Crystal	Space group	Case	Functional	Principal ¹³C hyperfine value (smallest in size) [MHz]	Principal ¹³C hyperfine value (middle in size) [MHz]	Principal ¹³C hyperfine value (largest in size) [MHz]	Core-polarization part of the isotropic ¹³C hyperfine coupling [MHz]
C	Fd-3m, No. 227	Na_C, charge 0, spin 3/2, about Td symmetry, nucleus: C with 4 C at 1.52 to 1.55 Å, 2.28 Å from the atom with the most spin, mean of 12 alike	HSE06	10.4	10.4	15.2	-1.35
4H-SiC	-	Ga_Si–Si_C, 4H polytype, charge 0, spin 1/2, on the hexagonal site of Si and the quasi-cubic site of C, about Cs symmetry, nucleus: C with 4 Si at 1.86 to 1.89 Å, 6.19 Å from the atom with the most spin, mean of 2 alike	HSE06	3.26	3.32	12.8	-3.51
beta-Ga2O3	C2/m	C on O's site next to Mg on Ga's site, charge +2, spin 1/2, on the O site with 3 Ga at a mean 1.91 Å and the Ga site with 6 O at a mean 2.00 Å, about C1 symmetry, nucleus: C with 2 O at 1.37 to 1.40 Å and 1 Ga at 2.01 Å, part of the defect and with the most spin	HSE06	59.6	59.9	269	-80.2
BN	F-43m, No. 216	C_B–H_i, charge +1, spin 1/2, about C3v symmetry, nucleus: C with 1 H at 1.27 Å and 3 N at 1.44 Å, part of the defect and with the most spin	HSE06	73.5	73.5	291	-86.9
β-Si3N4	P6_3/m, No. 176	C_Si–Ti_Si, charge -1, spin 1/2, about Cs symmetry, nucleus: C with 3 N at 1.34 to 1.41 Å, part of the defect, 2.92 Å from the atom with the most spin	HSE06	21.4	21.4	26.4	-0.54